Simulation summary

At the TASK level, interstitial hydrogen near the interface between SiO$_2$ and Si(110) (0.2 Å into the Si from interface 1, bonded to 1 Si at charge +1, bonded to 1 Si at charge -1) (remark: one site in one model; one charge is only metastable; the same calculation in HSE06 missed its lab check) shows a transition level above valence band of Si (+1/0) of 1.17 eV.